ScInN$_2$ (P4/nmm, tetragonal) by DFT (r2SCAN) -> calculated direct gap E$_g$,dir 1.007 eV
Ti$_4$Ni$_4$In$_2$SbP (I-4, tetragonal) by hybrid DFT (HSE06) -> calculated direct gap E$_g$,dir 0.607 eV
InTaSe$_4$ (P2/c, monoclinic) by HISS+SOC (remark: doubtful) -> calculated direct gap E$_g$,dir 0.673 eV
YSc$_2$InN$_4$ (I-4m2, tetragonal), -0.8% equibiaxial strain in (001) by Hartree-Fock -> calculated direct gap E$_g$,dir 9.077 eV
Mg$_3$ZnSe$_2$Te$_2$ (R3m, rhombohedral) by PBEsol+U+SOC -> calculated direct gap E$_g$,dir 1.052 eV
stannite copper cadmium germanium sulfide by DFT (r2SCAN) -> calculated direct gap E$_g$,dir 0.772 eV; vs lab value: Cu2CdGeS4 (orthorhombic, Pmn21): band gap = 2.05 eV
BaPdTe (F-43m) by hybrid DFT (HSE06) -> calculated direct gap E$_g$,dir 1.465 eV
Ce$_2$N$_2$S (P-3m1, trigonal), at the lattice parameters of Ce$_2$N$_2$Se by PBEsol+SOC -> calculated direct gap E$_g$,dir 0.964 eV
Mg$_3$Cd$_3$Se$_2$Te$_4$ (P3m1, trigonal) by WC -> calculated direct gap E$_g$,dir 0.832 eV
Lu$_2$In$_2$Se$_5$S (Cm, monoclinic) by r2SCAN0 -> calculated direct gap E$_g$,dir 2.125 eV
chalcopyrite ZnSnP2 (I-42d), +1% biaxial strain in the (001) plane by hybrid DFT (HSE06) -> calculated direct gap E$_g$,dir 1.661 eV; vs lab value: unstrained ZnSnP2 (chalcopyrite, I-42d): band gap = 1.45 eV
Cu$_2$GaBS$_4$ (I-4, tetragonal) by mTASK -> calculated direct gap E$_g$,dir 2.851 eV
AlSe (aluminum monoselenide) (C2/m, monoclinic) by HSE06+D3(BJ) -> calculated direct gap E$_g$,dir 2.858 eV
CuAl$_2$AsSe$_2$ (I-4m2, tetragonal) by GW (G0W0 from r2SCAN) -> calculated direct gap E$_g$,dir 1.537 eV
MgZn$_4$Se$_2$Te$_3$ (I-4m2, tetragonal) by HISS -> calculated direct gap E$_g$,dir 2.506 eV
Ba$_3$In$_2$O$_6$ (I4/mmm, tetragonal) by hybrid DFT (HSE06) -> calculated direct gap E$_g$,dir 2.839 eV
YAgSSe (Cmm2, orthorhombic), +0.75% axial strain in the [010] direction by DFT (r2SCAN) -> calculated direct gap E$_g$,dir 1.307 eV
LiZrPdGa (F-43m, cubic) by hybrid DFT (HSE06) -> calculated direct gap E$_g$,dir 1.636 eV
ScCd$_3$AlO$_6$ (R3m, rhombohedral), pressurized to 12 GPa by r2SCANh -> calculated direct gap E$_g$,dir 1.879 eV
Sb2SSeTe (P21/m) by HSE06+D3(BJ) -> calculated direct gap E$_g$,dir 0.642 eV
CdB$_2$GeO$_6$ (R-3, rhombohedral), at the lattice parameters of MgB$_2$GeO$_6$ by hybrid DFT (HSE06) -> calculated direct gap E$_g$,dir 6.758 eV
InAl$_3$P$_3$Sb (R3m, rhombohedral) by SOGGA -> calculated direct gap E$_g$,dir 0.553 eV
CdHg$_2$ZnTe$_4$ (Pmm2, orthorhombic) by hybrid DFT (HSE06) -> calculated direct gap E$_g$,dir 0.768 eV, hole effective mass (harmonic mean over directions) 0.134 m_0
anti-K2NiF4-type Ca$_4$Bi$_2$O, shear strain of +2.25% between the [001] and [110] directions by revTPSS -> calculated direct gap E$_g$,dir 1.158 eV